Simulation summary

compound	symmetry	system	method	remark	result
Zr5Te6	No. 164	substitutional iron on the zirconium site (site 1 of 4), 1 out of 15	r²SCAN	-	a-axis length 11.98 Å; cell length c 7.008 Å; mean dopant–neighbour distance over the 6 closest atoms 2.849 Å; relative change in volume per atom 0.966 %
D022 NbPd3	I4/mmm	Zn substituting for Pd (site 2 of 2), 1 in 27	r²SCAN	-	a-axis length 3.883 Å; cell length c 8.095 Å; mean dopant–neighbour distance over the 12 closest atoms 2.773 Å; relative change in volume per atom -0.080 %
Sr2Pt2Al3	C2/m	-	r²SCAN	-	a-axis length 11.47 Å; lattice parameter b 4.185 Å; cell length c 7.550 Å; mass density 6.898 g/cm³; average nearest-neighbor distance 2.724 Å; conventional-cell β 120.9 deg
LaSb5O12	R-3m	Pb substituting for Sb (6-fold site), 1 in 10	r²SCAN	-	a-axis length 7.345 Å; cell length c 16.64 Å; mean dopant–neighbour distance over the 6 closest atoms 2.147 Å; relative change in volume per atom 1.799 %
Pd6S	No. 163	-	r²SCAN	-	a-axis length 5.085 Å; cell length c 9.578 Å
PdFeLa2O6	No. 148	-	r²SCAN	not the ground state	a-axis length 5.679 Å; cell length c 13.36 Å
ZrCo2Si2	No. 139	substitutional hafnium on the cobalt site, 1 out of 10	r²SCAN	-	a-axis length 3.754 Å; cell length c 9.867 Å; mean dopant–neighbour distance over the 4 closest atoms 2.498 Å; relative change in volume per atom 4.718 %
tetragonal scheelite VBiO4	-	substitutional niobium on the vanadium site, 1 out of 4	r²SCAN	-	a-axis length 5.193 Å; cell length c 11.52 Å; mean dopant–neighbour distance over the 4 closest atoms 1.866 Å; relative change in volume per atom 1.908 %
Pt3Ni5	R3m	Ag substituting for Ni (site 3 of 5), 5% Ag	GGA-PBEsol	-	a-axis length 2.650 Å; cell length c 49.99 Å; mean dopant–neighbour distance over the 12 closest atoms 2.600 Å; relative change in volume per atom 1.302 %
CuFrO	No. 63	substitutional fluorine on the oxygen site, 25% F-doped	r²SCAN	-	a-axis length 6.215 Å; lattice parameter b 10.87 Å; cell length c 5.014 Å
Nb5Ta3C4	No. 156	-	r²SCAN	-	a-axis length 6.249 Å; cell length c 19.87 Å
Pb5S2SeTe2	No. 12	-	HSE	-	a-axis length 14.61 Å; lattice parameter b 4.397 Å; cell length c 10.79 Å